Computed values

Q: What does transition-state theory on rev-vdW-DF2//r2SCAN+rVV10 (no better than guessing on published processes) give for the initial uptake of MoOF4 with no inhibitor on Cu2O(100) with 5.6 bridging OH per nm² (a model of copper's native oxide) versus amorphous SiO2 with 4.1 OH per nm² (precursor at 10 Pa) (remark: this method missed its lab check on sticking probabilities; first steps on ideal surfaces, not a film's selectivity; one patch of a glass that a learned potential made; the slab has a lower form; this approach missed its lab check on selectivity)?
A: The log₁₀ of the uptake-rate ratio of oxidized Cu to SiO2 at 250 °C is 0.6, the log₁₀ of the uptake-rate ratio of oxidized Cu to SiO2 at 400 °C is 1.0 and the log₁₀ of the uptake-rate ratio of oxidized Cu to SiO2 at 550 °C is 1.0.